First-principles data

HSE06 ΔSCF on r2SCAN+rVV10 geometries gives a surface In atom (bonded to 4 O, and to O of the adsorbate; 1.1 Å below the adsorbate-free surface's top heavy atom) beside reacted HCOOH (split into CHO2 (on In and Zn) and H (on O)) on InGaZnO4 (amorphous, bare surface) (0.86 nm⁻² coverage) (remark: its lab check passed, but had no case like this; one small patch, and a learned potential made the glass; its calibration, in a metal, may not carry over; other products may be lower) a core-level In 3d5/2 binding energy (from the vacuum level of the adsorbate-free surface, calibrated to one measured line) of 450.96 eV.
harmonic transition-state theory on optB88-vdW//rev-vdW-DF2 predicts that the reaction Rh(MeCp)(chd)* + O* → Rh(MeCp)* + cyclo[CH(O)CHCH2CH2CHCH]* on Rh(211) (chd: 1,3-cyclohexadiene) (remark: the same calculation in rev-vdW-DF2 missed its lab check on barriers; the barrier may be too low, as DFT didn't follow the whole path; DFT didn't follow the whole path) has a log10 of the backward rate constant in s⁻¹ (300 °C, per site at unit coverages) of -5.7.